First-principles data

TiMoN2 in P-3m1 by PBEsol -> ΔHf -1.16 eV/atom